Computed values

Task: estimate the transition-state theory on optB88-vdW//r2SCAN+rVV10 result for the reaction Ru(EtCp)(dmpd) → C14H19Ru* + H* (by C-H scission; Ru(EtCp)(dmpd) = (2,4-dimethylpentadienyl)(ethylcyclopentadienyl)ruthenium) on model native oxide of Cu: Cu2O(100), bridging OH coverage 5.6 per nm² (1.43 nm² cell, gas at 10 Pa) (remark: r2SCAN+rVV10 missed its lab check on sticking probabilities; crowded by its periodic images; with estimated vibrations).
Answer: log10(k/s⁻¹) from the adsorbed state at 250 °C -2.5

Q: What does scalar-relativistic PBE0 give for a pair of neutral Co and Re atoms in vacuum (lowest electronic state found, head-on collision, by centre-of-mass energy) (remark: not checked against measurements; lacks spin-orbit coupling, which matters here)?
A: The classical turning point at 1 eV is 1.805 Å, the classical turning point at 3 eV is 1.677 Å, the classical turning point at 10 eV is 1.474 Å, the classical turning point at 30 eV is 1.276 Å and the classical turning point at 100 eV is 1.054 Å.

Task: estimate the RPBE//rev-vdW-DF2 result for an atomic I adlayer on Si-terminated HfSi(210) (b < c < a) (1.07 nm² cell) (remark: not checked against measurements).
Answer: average formation energy per adsorbed species at 6.5 per square nanometre, relative to I2 in the gas phase -1.07 eV and average formation energy per adsorbed species at 7.5 per square nanometre, relative to I2 in the gas phase -0.83 eV

Q: What does B2GP-PLYP-D3(BJ)//ωB97X-D3(BJ) give for the gas-phase dissociative ionization e⁻ + GeHFCl → GeFCl + H⁺ + 2 e⁻ (remark: not checked against measurements)?
A: The 0 K thermochemical threshold energy is 14.69 eV.

Q: What does RPBE//r2SCAN+rVV10 give for the reaction Sc(acac)2* + Hacac(g) → Sc(acac)3* + H* (on O) at a top Sc atom (originally bonded to 5 O) on pristine bixbyite Sc2O3(111) surface (1.67 nm² cell) (remark: not checked against measurements; a state may be metastable; the last uptake includes an O atom's return to its site)?
A: The ligand-uptake reaction energy is 0.28 eV.

Task: estimate the CCSD(T)//ωB97X-D3(BJ) result for the removal of one iodine atom from an isolated FeI2(CO) molecule to leave FeI(CO) (remark: not checked against measurements).
Answer: D_0 2.23 eV

Task: estimate the scalar-relativistic CCSD(T) result for a pair of neutral Tc and Tl atoms in vacuum (lowest electronic state found, relative to the separate atoms) (remark: not checked against measurements).
Answer: interaction potential at an internuclear distance of 0.8 Å 750.3 eV, interaction potential at an internuclear distance of 0.9 Å 455.4 eV and interaction potential at an internuclear distance of 1 Å 285.8 eV

Q: What does CCSD(T)//PBE0-D3(BJ) give for the gas-phase reaction BCl2(NHEt) → BCl2(NH2) + C2H4 (remark: not checked against measurements)?
A: The Δ‡H at 298 K (one step) is 348.9 kJ/mol.

Q: What does ωB97M-V//ωB97X-D3(BJ) give for gaseous TiF⁻ (anion of: titanium monofluoride)?
A: The multiplicity of the electronic ground state is 3.

Task: estimate the r2SCAN+rVV10 result for the reaction O-H* + Ru(tmm)(CO)3 → O-Ru(CO)3(tmm·H)* (Ru(tmm)(CO)3 = tricarbonyl(trimethylenemethane)ruthenium) on OH/4H-SiC(0001) (one OH on every first-layer Si) (0.98 nm² cell) (remark: not checked against measurements; on the hexagonally stacked one of this polytype's two terraces).
Answer: ΔE_rxn (separated reactants → adsorbed products, surface annealed) 0.64 eV

Task: estimate the HISS result for missing N atom near the interface of amorphous Al2O3 with amorphous Si3N4 (0.2 Å into the amorphous Si3N4 from interface 2, at a site bonded to 2 Al + 2 Si) (remark: one site in one model; the defect moves or rebonds away from this site; includes a wider rearrangement of the stack; not converged with the cell's size; the same calculation in HSE06 missed its lab check).
Answer: ε(+3/0) − E_VBM, a-Si3N4 2.34 eV

Task: estimate the scalar-relativistic r2SCAN result for a pair of neutral C and Si atoms in vacuum (lowest electronic state found, relative to the separate atoms) (remark: not checked against measurements).
Answer: interaction potential at an internuclear distance of 0.07 Å 10888.9 eV, interaction potential at an internuclear distance of 0.1 Å 6465.5 eV, interaction potential at an internuclear distance of 0.125 Å 4543.5 eV, interaction potential at an internuclear distance of 0.15 Å 3358.7 eV, interaction potential at an internuclear distance of 0.2 Å 2039.4 eV and interaction potential at an internuclear distance of 0.25 Å 1344.2 eV

Task: estimate the PBEsol on r2SCAN+rVV10 geometries result for a freestanding (010)-oriented monoclinic HfO2 (P21/c) thin film with a thickness of 3 cation layers (bare) (remark: not checked against measurements; it may have no barrier to the lower form; only metastable).
Answer: surface formation energy (mean of both faces) 2.2 J/m2, E − E(bulk monoclinic P21/c) 1186.1 meV per cation and magnitude of the vacuum-level step across the film 0.00 eV

Q: What does DFT-r2SCAN give for an In atom (bonded to 6 O at 2.13 to 2.35 Å) in amorphous In-Ga-Zn oxide (In:Ga:Zn = 2:2:1) (defect-free, quenched sample 1) (remark: such values missed their lab check, which had only other elements; a learned potential made the glass)?
A: The ¹¹⁵In quadrupole coupling C_Q (eQV_zz/h) is 196 MHz and the asymmetry parameter η of the electric field gradient tensor is 0.68.

Q: What does optB88-vdW//rev-vdW-DF2 give for the reaction SiH2OC(CH3)(CHC(CH3)(O))* → acac* + SiH2* on Co(0001) (acac: acetylacetonate) (remark: not checked against measurements)?
A: The reaction energy for separately adsorbed reactants and products is 0.23 eV.

Q: What does rev-vdW-DF2//r2SCAN+rVV10 give for the reaction Hf(NMe2)4 → Hf(NMe2)3* + NMe2* (Hf(NMe2)4 = tetrakis(dimethylamido)hafnium) at a full inhibitor layer of methoxytrimethylsilane (bound by SiMe3(OMe) → SiC4H11O* + ½ H2; 2.5 per nm²) on bare Ru(0001) (1.57 nm² cell) (remark: not checked against measurements; from a constrained structure, not a true saddle; the inhibitors move aside, over an unknown barrier)?
A: The ΔETS (vs. separated reactants) is 0.89 eV, the surface reaction barrier starting from the adsorbed state is 1.49 eV and the change in transition-state energy due to the inhibitor (inhibited − uninhibited, most favorable site on each) is 3.45 eV.

Task: estimate the DFT-r2SCAN result for substitutional boron (B_Ge) in diamond-cubic Ge (Fd-3m) (at the measured lattice, charge -1, Td symmetry, local vibrational mode: the only one, 3-fold degenerate).
Answer: kinetic energy distribution (KED) fraction for the B atom in the defect 0.93

Q: What does DFT-HSE06 give for a Si atom (bonded to 4 O at 1.61 to 1.62 Å; 5.6 Å into the amorphous SiO2 from the interface) in a stack of nitrided SiO2 on 4H-SiC(11-20) (remark: one small model of the interface)?
A: The Si IAO charge (ground state) is 1.84 e.

Q: What does a collision-limit estimate on r2SCAN-D4//PBE0-D3(BJ) give for the gas-phase reaction Al(hfac)3 → Al(hfac)2 + hfac (hfac: hexafluoroacetylacetonato) (remark: not checked against measurements; the program warned about an electronic state)?
A: The upper-bound log10 k(p→∞) at 200 °C, with k in s⁻¹ is -21.7, the upper-bound log10 k(p→∞) at 300 °C, with k in s⁻¹ is -14.1 and the upper-bound log10 k(p→∞) at 400 °C, with k in s⁻¹ is -8.7.

Task: estimate the B2GP-PLYP-D3(BJ)//ωB97X-D3(BJ) result for the gas-phase dissociative electron attachment e⁻ + AlMe(acac) → Al(acac) + CH3⁻ (acac: acetylacetonato) (remark: not checked against measurements).
Answer: 0 K thermochemical threshold energy 1.94 eV

Task: estimate the rev-vdW-DF2 result for 1H-NbS2 monolayer, free-standing, with one top-side S point vacancy and one Y atom (remark: the same calculation in r2SCAN+rVV10 missed its lab check).
Answer: energy of the transition state for crossing the sheet, with the free atom as zero -3.43 eV, transition-state energy for passing through the sheet, relative to bulk Y 0.80 eV and energy change from an adatom on the pristine sheet to the transition state for crossing the sheet 3.77 eV

Task: estimate the DFT-HSE06 result for mercury replacing silicon (Hg_Si) in zinc-blende Si0.5Ge0.5 (an ordered alloy, net spin 1 μB at charge -1 and 0 μB at charge -2).
Answer: E(2-/-) - E_VBM 0.62 eV and E_CBM - E(2-/-) 0.47 eV

Task: estimate the RPBE + Boltzmann transport with electron-phonon scattering result for B1 YSb (remark: the same calculation in r2SCAN missed its lab check on Hall coefficients for a constant mean free path; without dispersion, so weakly bound layers or chains may lie too far apart).
Answer: ordinary RH (295 K, B → 0) 5.20 ×10⁻¹⁰ m³/C and 295 K carrier Hall mobility (phonon scattering only) 22 cm2/V·s

Q: What does r2SCAN with HSE06 band edges + a polaron self-interaction correction give for titanium replacing boron (Ti_B) in cubic BP (remark: such peaks were too low in GaN; this method missed its lab check on levels)?
A: The luminescence band maximum for radiative capture of a hole by the defect with charge 0 is 1.06 eV.